Simulation summary

Crystal; Space group; System; Method; Remark; Result
WMoS2Se2; P-6m2; -1% biaxial strain in the (0001) plane; r²SCAN+D3(BJ)-ATM; -; "elastic strain energy 3.274 meV atom⁻¹; mean in-plane stress σ∥ (positive = tensile) -2.740 GPa"
kyawthuite (BiSbO4); C2/c; +2.4% shear strain between [010] and [001]; PBEsol; -; "elastic strain energy 2.193 meV atom⁻¹; τ 2.238 GPa"
Co2Fe2Mn; Fmmm; +2.25% biaxial strain in the (001) plane, other dimensions held; MACE-MPA-0 (machine-learned potential); doubtful: it relaxed to a cell whose proportions differ from the given one's by over 8%; "elastic strain energy 11.49 meV atom⁻¹; mean in-plane stress σ∥ (positive = tensile) 6.891 GPa"
Ga6S5Se; Cm; +3% biaxial strain in the (100) plane, other dimensions held; PBE+D3(BJ); doubtful; elastic strain energy 10.48 meV atom⁻¹